Computed values

DFT (r2SCAN) run on InGaZnO4 in a low-density amorphous state at 4.75 g/cm³, O atom (bonded to 1 In, 1 Ga and 1 Zn; to 2 In, 1 Ga and 1 Zn without the defect; 3.72 Å from the defect) at an O vacancy (charge +2; the missing O was bonded to 1 In and 2 Ga; nearest metals Ga at 1.9 Å, Ga at 2.0 Å, In at 2.4 Å, Ga at 3.3 Å and Ga at 3.5 Å) (remark: not checked against measurements; a learned potential made the glass; without the cell's charged background, about 0.2 eV higher per unit of positive charge; with the core hole its sign may differ) finished: initial-state O 1s binding-energy shift (relative to its element's mean in the defect-free film) = 0.60 eV, initial-state O 1s binding-energy shift (relative to the same atom without the defect) = 0.50 eV